When AlH(CH3)2* → Al(CH3)2* + H* on an Al3Sc(111) slab (Al/Sc-terminated) with a preadsorbed Cp coverage of 3.0 nm⁻² (2.03 nm² cell) is calculated with optB88-vdW//rev-vdW-DF2 (remark: the same calculation in rev-vdW-DF2 missed its lab check on clean surfaces' barriers; the surface itself rearranges; may include a further rebuilding of the surface; the clean surface was searched harder than the layer; the clean surface's cell may differ in width), the coverage-induced shift of the transition-state energy from its clean-surface value, both relative to the gas phase is 0.34 eV.
We ran DFT-HSE06 on Rh on C's site in C in Fd-3m (charge 0, spin 1/2, about C3v symmetry, nucleus: C with 4 C at 1.52 to 1.54 Å, 3.65 Å from the atom with the most spin, mean of 3 alike) and found that its isotropic HFCC for ¹³C is 7.89 MHz, its ¹³C anisotropic hyperfine parameter b (A∥ = a + 2b) is 1.09 MHz, its net unpaired spin inside the atomic Voronoi polyhedron is 0.007 electrons, its spin-up minus spin-down s occupation in the atom's PAW sphere is 0.001 electrons and its PAW-sphere p spin population of the atom is 0.004 electrons.
We ran PBEsol on r2SCAN+rVV10 geometries on an isolated slab with 6 metal-atom layers built from bulk ferroelectric Pca21 HfO2 in the (001) orientation (polar axis c, at -3% biaxial strain, with 1 × (OH⁻ added on the positive face and H⁺ added on the negative face) per 25 Å² cell) (remark: not checked against measurements; rough, as the bare film leaves this phase) and found that its total-energy change per pair of compensating surface charges, relative to the bare film, with H2O consumed (negative if favored) is -0.389 eV.
We ran DFT-HSE06 on an O vacancy with 2 La in place of Hf and Zr beside it near the interface of orthorhombic Hf0.5Zr0.5O2(100) on amorphous Al2O3 (0.0 Å into the amorphous Al2O3 from interface 1) (remark: one site in one model) and found that its total spin magnetic moment (q = -2) is 0.00 Bohr magnetons.
We ran transition-state theory on RPBE with r2SCAN+rVV10's prefactor on an individual Fe atom on the (110) surface of Ta (remark: the same calculation in r2SCAN+rVV10 missed its lab check on barriers; functionals disagree on its spin) and found that its rate constant k_hop(25 °C) per path, easiest direction is 36000 s⁻¹, its rate constant k_hop(100 °C) per path, easiest direction is 1.3e+06 s⁻¹, its rate constant k_hop(250 °C) per path, easiest direction is 8.2e+07 s⁻¹ and its rate constant k_hop(400 °C) per path, easiest direction is 8.1e+08 s⁻¹.
When a Ga atom (bonded to 4 O; 3.36 Å from the defect) at interstitial H (charge -1; as a hydroxyl; nearest metals Ga at 2.4 Å, In at 2.8 Å, Ga at 2.9 Å, Ga at 3.1 Å and Ga at 3.4 Å) in amorphous In-Ga-O with In:Ga = 1:2 is calculated with DFT-r2SCAN (remark: not checked against measurements; a learned potential made the glass; metals trap two of the electrons, and in HSE06 such forms are almost never as stable as charge +1; without the cell's charged background, about 0.2 eV higher per unit of positive charge; with the core hole its sign may differ), the Ga 1s binding energy shift in the initial-state approximation, relative to the Ga mean in the pristine film is 0.29 eV and the Ga 1s binding energy shift without final-state effects, relative to the same atom in the absence of the defect is -0.03 eV.
We ran rev-vdW-DF2 on the saddle-point configuration for an inward F hop at the (Si,Ti)-terminated Ti5Si3(0001) surface (2.1 F atoms/nm², between its most stable site up to 2.15 Å deep and that 2.15 to 4.3 Å deep) and found that its height of the fluorine atom over the uppermost atoms of the pristine surface is -2.49 Å, its distance between F and the closest Ti atom is 2.00 Å and its F Bader charge is -0.85 e.
When N on O's site in monoclinic ZrO2 in P21/c (on the O site with 3 Zr neighbours at a mean 2.09 Å, net spin 0 μB at charge +5 and 1 μB at charge +4) is calculated with HISS (remark: it has rearranged away from the named sites; an unsure charge correction), the ΔQ (+5/+4) is 2.28 amu^½ Å and the max. atomic displacement, +5/+4 is 0.24 Å.
We ran DFT-r2SCAN on an H atom (neighbours Ga at 1.60 Å (which has 4 O); nearest O at 2.78 and 2.80 Å) at an O vacancy holding one H (charge +1; as H on metal; the missing O was bonded to 1 In and 2 Ga; nearest metals Ga at 2.1 Å, In at 2.5 Å, Ga at 2.6 Å, Ga at 3.2 Å and Ga at 3.4 Å) in amorphous InGaZnO_x (In/Ga/Zn molar ratio 1/4/1) (remark: such values missed their lab check, which had only other elements; a learned potential made the glass) and found that its C_Q (e²qQ/h) of ²H is 0.068 MHz and its η (EFG) is 0.03.
When HNMe2 adsorbed on Si(111), with one OH on each top Si atom (coverage 0.87 per nm², intact) is calculated with r2SCAN+rVV10 (remark: an idealized termination; some Bader basins are ill defined), the adsorbate charge state from Bader charge analysis (net charge, electron gain negative) is 0.11 e.
We ran r2SCAN+rVV10 on a bilayer of GaSe-type GaInSe2 (Se-In-Ga-Se from the bottom) on GaSe-type GaInSe2 (Se-Ga-In-Se from the bottom) with its upper layer shifted 5/6 of the cell's long diagonal from AbbA AccA stacking (sites lettered from the bottom, anions in capitals, AbbA BaaB is at 1/3) (remark: not checked against measurements) and found that its E − E(AbbA BaaB) is 46.17 meV per unit cell and its interlayer distance between facing atomic planes is 3.565 Å.
We ran PBEsol on HSE06 geometries on Ta on Al's site in alpha-Al2O3 in R-3c (charge -1, spin 3/2, about C3 symmetry, nucleus: Al with 6 O at 1.84 to 2.01 Å, 3.51 Å from the atom with the most spin, mean of 3 alike) and found that its ²⁷Al nuclear quadrupole coupling constant (NQCC) is -6.61 MHz and its net unpaired spin inside the atomic Voronoi polyhedron is 0.006 electrons.
We ran LAK on r2SCAN geometries on an In atom (neighbours O at 2.04, 2.05, 2.07 and 2.14 Å; nearest metal Zn at 3.03 Å; 2.16 Å from the defect) at an O vacancy (charge +2; the missing O was bonded to 1 In, 1 Ga and 1 Zn; nearest metals In at 2.2 Å, Ga at 2.3 Å, Zn at 2.4 Å, Zn at 3.2 Å and Zn at 3.3 Å) in amorphous InGaZnO_x (In/Ga/Zn molar ratio 1/1/2) (remark: such values missed their lab check, which had only other elements; a learned potential made the glass) and found that its ¹¹⁵In NQCC (C_Q) is 342 MHz and its η (EFG) is 0.81.
We ran PBEsol on r2SCAN geometries on dissolved Ga in IrO2 in P42/mnm (rich limits set by the pure elements or spontaneous vacancies, ignoring other compounds) (remark: the same calculation in r2SCAN missed its lab check) and found that its equilibrium activation energy Q for diffusion via Ir vacancies in the Ir-rich limit, measured from its lowest-energy site is 7.75 eV and its equilibrium Ea for Ir-vacancy-assisted diffusion from the ground-state site, O-rich is 5.09 eV.
When the band of the O-C stretch of CH3 bonded to O (the lower in wavenumber of 2 such; one mode per cell) at the reacting site after the step O-Hf(OMe)3* → O-HfH(OMe)2* + H2C=O (earlier: Hf(OMe)4 monomer binds at O-H and loses OMe as MeOH) on α-cristobalite SiO2(101) surface with 4.9 single silanol groups per nm² (1.6 nm² cell) is calculated with DFT-PBEsol (remark: not checked against measurements; another conformer than in r2SCAN+rVV10; the product may have lower forms), the IIR per cell (E ⊥ surface) is 15 km/mol.
When gaseous Zr(GeH3)Cl3⁺ (doublet, rearranged, cation of: trichloro(germyl)zirconium) is calculated with ωB97X-D3(BJ), the zero-point energy is 0.719 eV, the lowest normal-mode frequency (harmonic) is 39 cm⁻¹ and the maximum harmonic wavenumber ν̃_max is 2291 cm⁻¹.
We ran r2SCAN+rVV10 on the system of one Ar atom and a single unsupported 1H-WSe2 sheet without defects (at the transition state for passing through) (remark: bonds of the sheet break open; new bonds form within the sheet) and found that its net spin moment is 2 Bohr magnetons.
When the C–W complex (C_S–W_Mo) in 2H-molybdenum disulfide (2H polytype, at the measured lattice, charge 0, Cs symmetry, local vibrational mode: the highest of 3, mainly a stretch of W-C) is calculated with DFT-r2SCAN, the harmonic frequency ω is 651 cm⁻¹ and the ω_harm (¹²C → ¹³C at the defect's C) is 626 cm⁻¹.
We ran r2SCAN ΔSCF on r2SCAN+rVV10 geometries on an O atom (bonded to Mo) of intact adsorbed MoOCl4 on hydroxylated anatase TiO2(001) surface (4.7 terminal OH/nm²) (coverage 0.78 per nm²) (remark: not checked against measurements; the real surface's full reconstruction is left out; less sure, as electrons probably drifted into a level that the hole pulls down) and found that its O 1s BE shift (reference: O attached to Mo in MoOCl4 vapor) is -1.62 eV and its O 1s BE shift due to final-state effects, referenced to O bound to Mo in MoOCl4 vapor is -1.26 eV.
We ran optB88-vdW//rev-vdW-DF2 on single I atom on RuSi (CsCl type) (110) terminated by both Ru and Si, with 7.2 preadsorbed Cl per nm² (0.97 nm² cell) (remark: the same calculation in rev-vdW-DF2 missed its lab check on clean surfaces; the layer rearranges into a higher form than its reference, and a lower one may exist) and found that its adsorption energy, with more negative values meaning stronger binding is -2.19 eV and its ΔE_ads relative to the clean surface (positive = weaker adsorption) is 0.48 eV.
We ran r2SCAN+rVV10 on a single Sn adatom at a close-packed step of Mo(110) (remark: this method missed its lab check on metal adatoms; the slab's magnetism may be an artefact) and found that its adatom binding energy at the foot of the step, relative to the free atom (negative if bound) is -5.432 eV.
We ran r2SCAN+rVV10//rev-vdW-DF2 on Al–F bond cleavage in Al(CH3CH(CH2)CH3)2F* to give Al(CH3CH(CH2)CH3)2* and F* on the Al-terminated (100) surface of NiAl (remark: the same calculation in rev-vdW-DF2 missed its lab check) and found that its activation energy from the adsorbed reactant is 0.60 eV and its transition-state energy relative to the gas-phase reactant is -2.05 eV.
When the aqueous oxidation of the Ge-H bond of Ge(SiH3)3-H (a cluster model of SiGe) by H2SO5 (3 further explicit waters, etchant at 1 mol/L, its parts already together, one-step oxidation) is calculated with ωB97M-V/SMD//B3LYP-D4 (remark: this method missed its lab check; B3LYP-D4 and ωB97M-V disagree, so the saddle may be misplaced; probably too high, as this functional overestimates saddles with a long O-O bond; ωB97M-V's barriers for Ge and SiGe are far above those from measured etch rates), the effective activation Gibbs energy at 25 °C (maximum rise above the lowest preceding minimum, reactants included) is 125.6 kJ/mol and the per-bond log10 TST rate (rate in s⁻¹) for 1 M preassociated etchant at T = 25 °C is -9.2.
We ran DFT-HSE06 on a Si atom (bonded to 3 Si at 2.37 Å; 2.2 Å from the defect's centre; 3.3 Å into the Si from the interface) at a Si vacancy (charge -2; 2.1 Å into the Si from the interface) in a stack of SiO2/Si(001) under 1.5% biaxial compressive strain (remark: one small model of the interface) and found that its Si IAO charge (ground state) is -0.23 e.
We ran transition-state theory on r2SCAN+rVV10 with RPBE's prefactor on a single Zn adatom at a close-packed step of Ni(100) (remark: this method missed its lab check on barriers) and found that its hop frequency per pathway along the bottom of the step at 25 °C is 1.5e+06 s⁻¹, its hop frequency per pathway along the bottom of the step at 100 °C is 2.8e+07 s⁻¹, its hop frequency per pathway along the bottom of the step at 250 °C is 7.8e+08 s⁻¹ and its hop frequency per pathway along the bottom of the step at 400 °C is 5e+09 s⁻¹.
When CO on the (111) face of fluorinated bixbyite Y2O3 with 9.3 F/nm² (coverage 0.52 per nm², intact) is calculated with r2SCAN+rVV10 (remark: one of several forms of this termination), the adsorbate charge state from Bader charge analysis (net charge, electron gain negative) is 0.02 e and the adsorbate-induced shift of the vacuum level is -0.13 eV.
We ran DFT-r2SCAN on C on O's site next to a vacancy of O in beta-Ga2O3 in C2/m (on the O site with 3 Ga neighbours at a mean 1.91 Å and the O site with 4 Ga neighbours at a mean 2.01 Å, net spin 1 μB at charge -1 and 0 μB at charge -2, in a metastable form at charge -2) (remark: one charge is never the lowest (negative U); such energies were too low in their lab check) and found that its E_opt (vertical), electron photoionization to the conduction band from charge -2 is 0.99 eV.
When an O atom (bonded to 2 In and 2 Zn; 3.53 Å from the defect) at an O vacancy with one H 3.6 Å away (charge -1; as H on metal; the missing O was bonded to 1 In and 3 Zn; the metals nearest to the vacant site are In at 2.0 Å, Zn at 2.1 Å, In at 2.4 Å, In at 2.6 Å and Zn at 3.1 Å) in amorphous In-Zn-O with In:Zn = 1:1 is calculated with HSE06 on r2SCAN geometries (remark: such values missed their lab check; a learned potential made the glass; it may ionize in a larger cell; metals trap two of the electrons, and in HSE06 such forms are almost never as stable as charge +1), the ¹⁷O quadrupolar coupling constant C_Q is 2.18 MHz.
We ran rev-vdW-DF2 on r2SCAN+rVV10 geometries on one Cl atom on isolated single-layer h-BN with a tetravacancy of one N and its three neighbours, functionalized with 6 H atoms, one on each rim atom (remark: r2SCAN+rVV10 missed the one such barrier measured; partly strain, at r2SCAN+rVV10's lattice constant) and found that its energy of the penetration transition state with respect to the isolated atom is 0.13 eV, its energy relative to ½ Cl2 at the transition state for passing through is 1.55 eV and its energy at the highest point of the path through the sheet, relative to an adatom on the pristine sheet is 0.87 eV.
We ran harmonic transition-state theory on RPBE//rev-vdW-DF2 on H2O2* decomposition to OOH* and H* on the (111) face of rhodium carrying 1.9 acetylacetonate groups per square nanometer (1.57 nm² cell, acac: acetylacetonate) (remark: an adsorbed state may be short-lived; only an estimate, as no saddle converged; may be too fast, as any rise to the separated fragments isn't counted; a reactant or product has no intact minimum; further bonds break past the saddle) and found that its decadic logarithm of the forward rate coefficient in s⁻¹ at 200 °C is 6.3, its decadic logarithm of the forward rate coefficient in s⁻¹ at 300 °C is 7.5 and its decadic logarithm of the forward rate coefficient in s⁻¹ at 400 °C is 8.3.
We ran harmonic transition-state theory on RPBE//rev-vdW-DF2 on the reaction Ni(acac)2* → Ni(CH3C(O)CHC(CH2)O)(acac)* + H* on Ni/Si-terminated NiSi(111) precovered with 1.3 acac per nm² (1.54 nm² cell, acac: acetylacetonate) (remark: may be too fast, as any rise to the separated fragments isn't counted; the reactant is unbound in this method, so this means little) and found that its decadic logarithm of the forward rate coefficient in s⁻¹ at 200 °C is 0.0, its decadic logarithm of the forward rate coefficient in s⁻¹ at 300 °C is 2.2 and its decadic logarithm of the forward rate coefficient in s⁻¹ at 400 °C is 3.8.
We ran HISS on an Si₂=S• centre in place of the Si₂=N• dangling bond near the interface of Si3N4 on the polar faces of GaN (2.5 Å into the amorphous Si3N4 from interface 2, the N face, (000-1), of GaN against Si3N4) (remark: one site in one model; shallow levels aren't counted) and found that its most stable defect charge state with the Fermi energy at the valence-band maximum of GaN is 2 e and its thermodynamically stable charge state at EF = E_CBM in GaN is 0.00 e.